Formula  Symmetry  System  Theory  Remark  γ_surf [J/m^2]
Cr2RhN  R3m  (11-20) surface, 5.4 Å film  PBEsol  doubtful  2.90
trigonal TiNb₃C₂P₂  #156  (112̄0)-oriented surface, 8.1 Å film  HSE06  doubtful: it includes the strain energy of another functional's geometry  2.74